Computed values

HISS gives the point defect Cr_Si in sinoite (disilicon dinitride oxide) (net magnetization 1 μB (q = +1), 2 μB (q = 0)) (remark: such barriers missed their lab check, and real ones can be far lower) an Eb,p (classical, CC diagram, q = 0 before capture) of 0.00 eV and a Marcus activation energy for hole capture by the defect in charge state 0 of 0.00 eV.
r²SCAN predicts that the V_O-N_O associate in monoclinic hafnium oxide (space group P2₁/c) (3-fold Hf-coordinated O site (mean distance 2.08 Å) and 3-fold Hf-coordinated O site (mean distance 2.08 Å), total magnetic moment 0 μB for q = +3 and 1 μB for q = +2, metastable configuration for q = +3) (remark: one charge is never the lowest (negative U); the carrier changes its orbital on the way; one vibration describes it poorly; from an extrapolated curve; such barriers missed their lab check, and real ones can be far lower) has an electron capture barrier Eb (classical, CCD, initial charge state q = +3) of 0.02 eV.
HISS predicts that the V_Ga-N_O associate in monoclinic gallium oxide (Ga site: 4-fold O coordination, mean distance 1.84 Å, O site: 3-fold Ga coordination, mean distance 1.87 Å, net moment 1 μB (q = +1) and 2 μB (q = 0), metastable geometry for q = +1) (remark: it has rearranged away from the named sites; the same atoms are lower as another defect; one charge is never the lowest (negative U); one vibration describes it poorly; such barriers missed their lab check, and real ones can be far lower) has an electron capture barrier Eb (classical, CCD, initial charge state q = +1) of 0.93 eV.
HISS predicts that the point defect Mn_Si in 3C-silicon carbide (net magnetization 4 μB (q = -1), 5 μB (q = -2)) (remark: such barriers missed their lab check, and real ones can be far lower) has an electron capture barrier Eb (classical, CCD, initial charge state q = -1) of 0.01 eV and a Marcus-theory energy barrier to electron capture, initial charge -1 of 0.01 eV.
DD-r²SCAN predicts that the point defect Cu_Cd in CdTe (cadmium telluride) (net magnetization 1 μB (q = 0), 0 μB (q = -1)) (remark: from an extrapolated curve; such barriers missed their lab check, and real ones can be far lower) has an Eb,p (classical, CC diagram, q = -1 before capture) of 0.23 eV.
HSE predicts that the point defect S_O in ordered Hf₀.₅Zr₀.₅O₂ (space group Pc) (2Hf+2Zr-coordinated O site (mean 2.19 Å), net spin polarization 1 μB in the +5 charge state and 0 μB in the +4 charge state, +5 state taken in its metastable configuration) (remark: it has rearranged away from the named sites; one charge is never the lowest (negative U); an unsure charge correction; a lower structure may be missing; the host also self-traps holes; such barriers missed their lab check, and real ones can be far lower) has an Eb,p (classical, CC diagram, q = +4 before capture) of 0.18 eV and a Marcus activation energy for hole capture by the defect in charge state +4 of 0.18 eV.
DD-r²SCAN predicts that Ga on Si's site next to Sn on Si's site in diamond cubic Si (space group Fd-3m) (net spin 1 μB at charge 0 and 0 μB at charge -1) (remark: the pair isn't bound at some charges; the carrier changes its orbital on the way; from an extrapolated curve; such barriers missed their lab check, and real ones can be far lower) has an electron capture barrier Eb (classical, CCD, initial charge state q = 0) of 0.95 eV, a Marcus-theory energy barrier to electron capture, initial charge 0 of 1.47 eV and a Marcus activation energy for hole capture by the defect in charge state -1 of 0.02 eV.
HSE gives the point defect Rh_In in bixbyite indium oxide (space group Ia3̄) (In site surrounded by 6 O atoms averaging 2.18 Å away, m_tot(q = +1) = 1 μB, m_tot(q = 0) = 0 μB) (remark: such barriers missed their lab check, and real ones can be far lower) an electron capture barrier Eb (classical, CCD, initial charge state q = +1) of 0.10 eV and a Marcus-theory energy barrier to electron capture, initial charge +1 of 0.11 eV.
HISS predicts that the point defect V_Sr in tetragonal strontium titanate (space group I4/mcm) (net magnetization 1 μB (q = -1), 0 μB (q = -2)) (remark: one charge is never the lowest (negative U); depends on the cell's size; may include a distortion of the host itself; such barriers missed their lab check, and real ones can be far lower) has an electron capture barrier Eb (classical, CCD, initial charge state q = -1) of 0.63 eV.
HISS predicts that the Liᵢ-N_O associate in quartz (silica) (space group P3₂21) (μ_tot(q = -1) = 1 μB, μ_tot(q = -2) = 0 μB, q = -1 in a metastable atomic configuration) (remark: one charge is never the lowest (negative U); the pair isn't bound at some charges; one vibration describes it poorly; such barriers missed their lab check, and real ones can be far lower) has an electron capture barrier Eb (classical, CCD, initial charge state q = -1) of 1.51 eV and a Marcus-theory energy barrier to electron capture, initial charge -1 of 0.15 eV.
DD-r²SCAN gives Al on Zn's site next to a vacancy of Ga in InGaZnO4 (space group P2/m) (with its cations ordered, net spin 1 μB at charge -1 and 0 μB at charge -2) (remark: one charge is never the lowest (negative U); the same atoms are lower as another defect; such barriers missed their lab check, and real ones can be far lower) an electron capture barrier Eb (classical, CCD, initial charge state q = -1) of 0.06 eV, a Marcus-theory energy barrier to electron capture, initial charge -1 of 0.10 eV and a Marcus activation energy for hole capture by the defect in charge state -2 of 0.13 eV.
r²SCAN predicts that the V_N-Fe_Ga associate in GaN (gallium nitride) (μ_tot(q = +3) = 5 μB, μ_tot(q = +2) = 4 μB, q = +2 in a metastable atomic configuration) (remark: one charge would lose its carrier to a band; such barriers missed their lab check, and real ones can be far lower) has an Eb,p (classical, CC diagram, q = +2 before capture) of 0.46 eV.
r²SCAN predicts that Ge on Al's site next to a vacancy of N in wurtzite AlN (space group P63mc) (net spin 0 μB at charge -2 and 1 μB at charge -3) (remark: such barriers missed their lab check, and real ones can be far lower) has an electron capture barrier Eb (classical, CCD, initial charge state q = -2) of 0.00 eV and a Marcus-theory energy barrier to electron capture, initial charge -2 of 0.00 eV.
DD-r²SCAN gives the V_O-Ga_Zn associate in ZnO (zinc oxide) (μ_tot(q = +3) = 0 μB, μ_tot(q = +2) = 1 μB, q = +2 in a metastable atomic configuration) (remark: one charge is never the lowest (negative U); the pair isn't bound at some charges; such barriers missed their lab check, and real ones can be far lower) an Eb,p (classical, CC diagram, q = +2 before capture) of 0.21 eV.
r²SCAN predicts that the point defect Os_Ti in rutile titanium dioxide (space group P4₂/mnm) (net magnetization 0 μB (q = +4), 1 μB (q = +3)) (remark: an unsure charge correction; depends on the cell's size; the host also self-traps holes; such barriers missed their lab check, and real ones can be far lower) has an Eb,p (classical, CC diagram, q = +3 before capture) of 0.04 eV and a Marcus activation energy for hole capture by the defect in charge state +3 of 0.04 eV.
HISS gives the point defect Hg_Ge in argutite (germanium dioxide) (net magnetization 1 μB (q = +1), 2 μB (q = 0)) (remark: such barriers missed their lab check, and real ones can be far lower) an electron capture barrier Eb (classical, CCD, initial charge state q = +1) of 1.65 eV, a Marcus-theory energy barrier to electron capture, initial charge +1 of 2.27 eV, an Eb,p (classical, CC diagram, q = 0 before capture) of 0.00 eV and a Marcus activation energy for hole capture by the defect in charge state 0 of 0.00 eV.